monoclinic K₂Ti₂O₅ [#12] / hybrid DFT (HSE06) / energy of formation -2.79 eV/atom
orthorhombic Y₂Ga₄ScAlN₈ [#38] / DFT (PBEsol) / energy of formation -0.98 eV/atom
TiNbMo4Ru2 [R-3m], (11-20) surface, 6.6 Å film / DFT (PBEsol) / density of states within about 0.2 eV of the Fermi level 1.187 states/eV per atom
triclinic K₆CuSi₂O₈ [#2] / PBEsol+U+D3(BJ) / largest spin moment on one atom 0.563 μB
monoclinic AgSnSiSe₄ [#5] / DFT (LDA) / calculated band gap 0.00 eV
monoclinic Ni₃CuSn₃ [#8] / MACE-MPA-0 (machine-learned potential) / volume 16.8 Å³/atom
hexagonal Mn3Ge [P63/mmc], Rh substituting for Ge, 1 in 6 / DFT (r2SCAN) / lattice constant a 5.536 Å / lattice constant c 4.453 Å / mean distance from the doped site to its 12 nearest neighbours 2.740 Å / change in volume per atom 4.561 %
Sr3Pd4Sb4 [Immm], neutral Sr interstitial, 33-atom cell / MS-PBEl / density of states within about 0.4 eV of the Fermi level 0.429 states/eV per atom
LuCuO2 [R-3m], (11-20) surface, 6.8 Å film / hybrid DFT (HSE06) / electron affinity 1.71 eV
TaV2Si6 [C222], (001) surface, 19.2 Å film / DFT (r2SCAN) / density of states within about 0.2 eV of the Fermi level 0.492 states/eV per atom
Bi2Te3-type In2Te3 [R-3m], I substituting for Te (6-fold site), 1 in 21 / HSE06+D3(BJ) / density of states within about 0.4 eV of the Fermi level 0.156 states/eV per atom
(0001)-oriented rhombohedral Y₂Pt₆Si surface [#166], 5.8 Å slab / r2SCAN+SOC (remark: doubtful: it includes the strain energy of another functional's geometry) / surface energy 1.08 J/m2
tetragonal MnGa₄Al [#140] / MS1 / density of states within about 0.4 eV of the Fermi level 0.486 states/eV per atom / spin polarisation near the Fermi level -11.69 % / largest spin moment on one atom 1.776 μB
TiPt2Se3Te3 [P3m1], Bi substituting for Te (site 3 of 3), 1 in 12 / optPBE-vdW (remark: doubtful: it includes the strain energy of another functional's geometry) / substitution energy 0.21 eV
NiAgCu2 [P4/mmm], Au substituting for Ni, 1 in 8 / DFT (r2SCAN) / lattice constant a 2.738 Å / lattice constant c 6.865 Å / mean distance from the doped site to its 12 nearest neighbours 2.625 Å / change in volume per atom 1.956 %
monoclinic Sc₃Al₃SiN₅ [#8], distant pair / rMS-RPBEl (remark: doubtful: it includes the strain energy of another functional's geometry) / interaction energy of the pair (negative for attraction) -1.493 eV
(100)-oriented orthorhombic Hf₂IrSi₂ surface [#71], 5.6 Å slab / TM / work function 4.41 eV
tetragonal AuSn₅Sb₄ [#139] / DFT (r2SCAN) / volume 27.7 Å³/atom
sanmartinite (ZnWO₄), molybdenum replacing zinc, 1 of 4 replaced / PBEsol+DMFT / largest lasting moment of a d shell in the paramagnet 2.622 μB / largest instantaneous moment of a d shell 2.838 μB
(001)-oriented cubic YGaF₆ surface [#225], 4.1 Å slab / BLYP / ionization energy 7.62 eV
(010)-oriented monoclinic InAlSe₂ surface [#9], 4.3 Å slab / DFT (PBEsol) / surface energy 0.40 J/m2
monoclinic Cd₅Zn₅S₈Se₂ [#8] / hybrid DFT (HSE06) / calculated widest gap near the Fermi level 2.194 eV / calculated gap between filled and empty levels 2.194 eV
monoclinic Ga₆P₅Sb [#8] / r2SCAN+rVV10 / energy of formation -0.29 eV/atom
Sb6Se2Te7 [Cm], neutral Te-on-Se antisite (6-fold site), 45-atom cell / r2SCAN+D3(BJ) / mean outward shift of the defect site's first shell of neighbours 0.079 Å / largest shift of a host atom 0.087 Å